Calculated properties

- gas-phase CH3CH2I activation by Ru(CH2CHCH2)2 through oxidative addition to yield Ru(CH2CHCH2)2(C2H5)I: PW6B95-D3(BJ)//ωB97X-D3(BJ) (remark: the same calculation in ωB97M-V missed its lab check on transition metals' reaction enthalpies; the path may end in a higher isomer of the product) reaction enthalpy at 298 K -156.7 kJ/mol
- amorphous 3:1:1 indium-gallium-zinc oxide, Ga atom (bonded to 4 O at 1.78 to 1.88 Å), defect-free, quenched sample 6: r²SCAN with semicore states (remark: such values missed their lab check; a learned potential made the glass) quadrupole coupling C_Q of ⁷¹Ga 13.6 MHz
- AlN(10-10) terminated by Al–NH2 and N–H groups (one per surface Al and N, respectively), reaction N-H* + SiH2(NEt2)2 → N-SiH2(NEt2)* + HNEt2 (first ligand exchange), 0.93 nm² cell: transition-state theory on HSE06-D3(BJ)//r²SCAN+rVV10 (remark: r2SCAN+rVV10 missed its lab check on barriers; a higher saddle may lie on the way; crowded by its periodic images) log10 of the rate constant of crossing the barrier in s⁻¹ (from the adsorbed state, 100 °C) 1.1, log10 of the rate constant of crossing the barrier in s⁻¹ (from the adsorbed state, 200 °C) 3.3, log10 of the rate constant of crossing the barrier in s⁻¹ (from the adsorbed state, 300 °C) 4.7, log10 of the rate constant of crossing the barrier in s⁻¹ (from the adsorbed state, 400 °C) 5.7
- Mg/W co-substituted Pca2₁ ZrO2 (Mg on 6.25% of cation sites, W on 6.25% of cation sites), stress-free, one quasi-random Zr28Mg2W2O64 cell, uniform polarization reversal through the tetragonal structure: DFT-PBEsol (remark: not checked against measurements) switching barrier 31.5 meV per formula unit, energy of the reversed state relative to the start, with the dopants left in place -2.1 meV per formula unit, spontaneous polarization (half the charge switched along c) 53.4 μC/cm²
- amorphous InGaO_x (In/Ga = 1/2), In atom (bonded to 6 O at 2.10 to 2.22 Å), defect-free, quenched sample 6: r²SCAN with semicore states (remark: such values missed their lab check, which had only other elements; a learned potential made the glass) quadrupole coupling C_Q of ¹¹⁵In 133 MHz
- dissociation of adsorbed O3 into adsorbed O2 and O on O-precovered Rh(111) (9.9 O atoms per nm²), 1.01 nm² cell: harmonic transition-state theory on r²SCAN+rVV10//rev-vdW-DF2 (remark: the same calculation in rev-vdW-DF2 missed its lab check on clean surfaces' barriers; the layer rearranges into a higher form than its reference, and a lower one may exist; the saddle has no imaginary mode on a rigid slab; the search may have missed a lower arrangement of the layer; the slab's lower magnetic state isn't used) log10 of the backward rate constant in s⁻¹ (300 °C, per site at unit coverages) -5.8
- amorphous In-Ga oxide (In:Ga = 3:1), O atom (neighbours Ga at 1.97 Å (which has 6 O), In at 2.10 Å (5 O), In at 2.19 Å (6 O), In at 2.29 Å (6 O)), defect-free, quenched sample 7, 1 eV broadening, energy scale calibrated to ZnO's measured peak: r²SCAN with half a core hole (remark: not checked against measurements; a learned potential made the glass) peak cross-section of the O K-edge absorption (1st of 3 peaks) 1.15 Mb, peak cross-section of the O K-edge absorption (2nd of 3 peaks) 1.28 Mb, peak cross-section of the O K-edge absorption (3rd of 3 peaks) 0.37 Mb
- bare InN(10-10) surface, reaction Ga(C2H5)3(g) → Ga(C2H5)2* + C2H5* (dissociative adsorption; Ga(C2H5)2 goes to the N atom and C2H5 to the In atom) at two bonded surface atoms (bare In and bare N), 1.61 nm² cell: r²SCAN+rVV10 (remark: not checked against measurements) adsorption energy before reaction (negative if bound) -2.24 eV, reaction energy (from the separated reactants to the product) -2.89 eV
- an O vacancy with added S near the interface of orthorhombic Hf0.5Zr0.5O2(100) on amorphous SiO2, 0.3 Å into the orthorhombic Hf0.5Zr0.5O2 from interface 1: DFT-HSE06 (remark: one site in one model; a metastable level; includes a wider rearrangement of the stack; this method missed its lab check) transition level above valence band of orthorhombic Hf0.5Zr0.5O2 (+3/+2) 1.38 eV
- C adatom on the Mo(321) surface with an initial O areal density of 18.9 nm⁻², 1.11 nm² cell: RPBE//rev-vdW-DF2 (remark: the same calculation in rev-vdW-DF2 missed its lab check on clean surfaces; the surface itself rearranges; the layer rearranges into a higher form than its reference, and a lower one may exist; the layer has a lower arrangement that the search missed; may include a further rebuilding of the surface) formation energy (against CH4(g) and H2(g)) 0.68 eV, change in adsorption energy from the clean surface (positive if weaker) -0.66 eV
- θ-Al2O3 (C2/m, no. 12), silicon–silicon complex (Si_Al–Si_Al), charge +1, spin 1/2, on the Al site with 4 O at a mean 1.77 Å and the Al site with 4 O at a mean 1.77 Å, about Cs symmetry, nucleus: O with 2 Si at 1.73 Å and 1 Al at 1.88 Å, 1.73 Å from the atom with the most spin: DD-PBE0 on HSE06 geometries (remark: this charge is never the stable one) isotropic ¹⁷O hyperfine coupling a -178 MHz, axial ¹⁷O hyperfine coupling b (A∥ = a + 2b) -18.9 MHz, quadrupole coupling eQVzz/h of ¹⁷O 4.94 MHz, net spin on the atom (in its Voronoi cell) 0.127 electrons
- monoclinic ZrO2 (P21/c, no. 14), indium atom occupying a zirconium lattice site, charge 0, spin 1/2, about C1 symmetry, nucleus: Zr with 7 O at 2.09 to 2.20 Å, 2.09 Å from the atom with the most spin: PBEsol on HSE06 geometries (remark: a lower, rearranged state exists; the isotropic part lacks core polarization) axial ⁹¹Zr hyperfine coupling b (A∥ = a + 2b) -0.41 MHz
- antimony-doped Si3Ge (P-4m2) containing 3.8×10²⁰ cm⁻³ of substitutional Sb_Si (1.04% of that sublattice), ordered alloy, periodic array of neutral dopants, site beside 2 Si and 2 Ge, at the undoped r2SCAN lattice, site symmetry mm2, no spin-orbit coupling: TASK on r²SCAN geometries (remark: not checked against measurements; another form is close in energy, and other methods may prefer it; the sampled k-points may miss some valleys) Fermi level above the conduction band edge 0.349 eV
- SiO2 (P42/mnm, no. 136), rutile-type structure, in tension along [100], other stresses relaxed: DFT-r2SCAN (remark: past the first instability in r2SCAN) shortest Si-O distance (among the unstrained crystal's neighbours, at the highest stress) 1.73 Å, longest Si-O distance (among the unstrained crystal's neighbours, at the highest stress) 2.11 Å
- elementary step SiHCl3* → SiHCl2* + Cl* on the Si termination of NbSi2(10-12) at 11.7 nm⁻² F precoverage, 1.53 nm² cell: harmonic transition-state theory on optB88-vdW//rev-vdW-DF2 (remark: the same calculation in rev-vdW-DF2 missed its lab check on clean surfaces' barriers; the layer has a lower arrangement that the search missed; the barrier may be too high, as the path starts above the reactants' lowest state; the surface itself rearranges; counts from the reactant's rearranged layer; the top may be too high, as its layer is in a higher form than the reactant's; may include a further rebuilding of the surface) log10 of the reaction probability per collision from the gas (300 °C, if the layer doesn't block it) -13.5
- solid Ti(C6H6NO)2(OtBu)2 (C6H6NO has SMILES [O-]Cc1ccccn1), molecular crystal, space group P21/c, 8 formula units per primitive cell: PBE0-D4//rev-vdW-DF2 (remark: the same calculation in rev-vdW-DF2 missed its lab check on differences between like compounds) static sublimation energy (no vibrations) 135.4 kJ/mol, sublimation enthalpy at 298 K (estimated as the static energy minus 2RT) 130.4 kJ/mol, D4 dispersion part of the static sublimation energy 138.3 kJ/mol
- Ge, carbon–carbon complex (C_Ge–C_Ge), net spin 1 μB at charge -1 and 0 μB at charge -2: DFT-HSE06 (remark: the spin is unsure; the pair isn't bound at some charges; such values missed their lab check) emission width at 0 K (hole capture at charge -2) 0.11 eV
- 4H-SiC (P63mc), Sc on Si's site, 4H polytype, charge 0, spin 1/2, on the quasi-cubic site of Si, about Cs symmetry, nucleus: C with 4 Si at 1.87 to 1.89 Å, 2.95 Å from the atom with the most spin, mean of 2 alike: r²SCAN on HSE06 geometries (remark: in a test radical the isotropic part was over 25% off the all-electron value) isotropic ¹³C hyperfine coupling a 3.97 MHz, axial ¹³C hyperfine coupling b (A∥ = a + 2b) 2.24 MHz
- Ir(111) surface reaction Ir(cyclo[C(CHCH3)CHCHCHCH])* → Ir* + cyclo[C(CHCH3)CHCHCHCH]* in the presence of 3.9 N per nm², 1.03 nm² cell: r²SCAN+rVV10//rev-vdW-DF2 (remark: the same calculation in rev-vdW-DF2 missed its lab check on clean surfaces' barriers; DFT didn't follow the whole path) activation barrier from the adsorbed reactant 2.53 eV, reverse activation barrier from the separately adsorbed products 2.10 eV, energy of the transition state less that on the clean surface, both relative to the gas 1.81 eV
- amorphous 2:1:2 indium-gallium-zinc oxide, In atom (neighbours O at 2.18, 2.18, 2.19 and 2.22 Å; H at 1.89 and 2.10 Å; nearest metal Zn at 3.00 Å; 1.89 Å from the defect) at an O vacancy holding two H (charge 0; as two H on metals; the missing O was bonded to 3 In and 1 Zn; nearest metals In at 2.0 Å, Zn at 2.1 Å, In at 2.2 Å, In at 2.3 Å and Zn at 3.6 Å): LAK on r²SCAN geometries (remark: such values missed their lab check, which had only other elements; a learned potential made the glass) quadrupole coupling C_Q of ¹¹⁵In -171 MHz, field-gradient asymmetry η 0.82
- intermetallic PtAl2 (Fm-3m, no. 225), hafnium diffusing by the vacancy mechanism, on Al's site, paired with a vacancy of Al: PBEsol on r²SCAN geometries (remark: not checked against measurements; activation energies built on it missed their lab check) migration barrier (in all three dimensions) 1.00 eV, top of the highest hop in which the guest moves (above the lowest guest-vacancy pair) 0.79 eV
- the reaction CH3CH2OH* → CH3CHOH* + H* on Ru(0001) precovered with 2.0 CH2CHCHCH2 per nm², 1.02 nm² cell: harmonic transition-state theory on optB88-vdW//rev-vdW-DF2 (remark: the same calculation in rev-vdW-DF2 missed its lab check on clean surfaces' barriers) log10 of the forward rate constant in s⁻¹ (200 °C) 4.7, log10 of the forward rate constant in s⁻¹ (300 °C) 6.0, log10 of the forward rate constant in s⁻¹ (400 °C) 7.0, log10 of the backward rate constant in s⁻¹ (300 °C, per site at unit coverages) 5.3
- gallium nitride GaN, manganese–cadmium complex (Mn_Ga–Cd_Ga), charge 0, spin 3/2, about Cs symmetry, nucleus: Ga with 4 N at 1.94 to 1.95 Å, 3.22 Å from the atom with the most spin, mean of 2 alike: DD-PBE0 on HSE06 geometries quadrupole coupling eQVzz/h of ⁶⁹Ga 4.15 MHz, net spin on the atom (in its Voronoi cell) 0.013 electrons
- zinc oxide ZnO, carbon atom occupying an oxygen lattice site, net spin 1 μB at charge +3 and 0 μB at charge +2, in a metastable form at charge +3: DD-r²SCAN (remark: one charge is never the lowest (negative U); such barriers missed their lab check, and real ones can be far lower) Marcus capture barrier (electron capture at charge +3) 0.16 eV, classical capture barrier from the configuration-coordinate curves (hole capture at charge +2) 0.06 eV, Marcus capture barrier (hole capture at charge +2) 0.04 eV